Calculated properties

[LDA on r2SCAN+rVV10 geometries] freestanding (101)-oriented HfO₂ thin film 4 cation layers thick, cut from the ferroelectric orthorhombic Pca2_1 phase, c as the polar axis, unpassivated (remark: not checked against measurements; includes the effect of the field from its faces' net charge): slab energy in excess of the bulk crystal divided by the total area of both surfaces = 2.019 J/m², E − E(bulk monoclinic P21/c) = 1195.3 meV per cation
[LDA on r2SCAN+rVV10 geometries] a free-standing (011) film of 8 cation layers cut from polar orthorhombic (Pca21) ZrO2, polar axis c, with 1 HCl taken up on each face per 38 Å² cell (remark: not checked against measurements; includes the effect of the field from its faces' net charge; it may have no barrier to the lower form; only metastable): slab energy in excess of the bulk crystal and free HCl at 0 K, divided by the total area of both surfaces = 0.783 J/m², energy measured from the monoclinic (P21/c) bulk and a reservoir of free HCl at 0 K = 271.3 meV per cation
[r2SCAN on r2SCAN+rVV10 geometries] a free-standing (001) film of 6 cation layers cut from polar orthorhombic (Pca21) Hf0.5Zr0.5O2, polar axis c, Hf and Zr in alternate planes, 1×2 cell, with 3 × (OH⁻ added on the positive face and H⁺ added on the negative face) per 53 Å² cell (remark: not checked against measurements; includes the effect of the field from its faces' net charge): slab energy in excess of the bulk crystal and free H₂O at 0 K, divided by the total area of both surfaces = 0.809 J/m², energy measured from the monoclinic (P21/c) bulk and a reservoir of free H₂O at 0 K = 277.9 meV per cation